Calculated properties

4H-CSi, Er on the C site, 4H structure, erbium shifted off the quasicubic carbon site to an interstitial-like position next to the vacancy, charge state +3
functional: DFT (r2SCAN)
Er–Si distance (3rd to 4th nearest Si among the neighbors of Er and of its initial site): 2.74 Å
longitudinal spring constant between erbium and its 3rd through 4th nearest silicon atoms among the neighbors of its relaxed and initial positions: 6.2 eV/Å²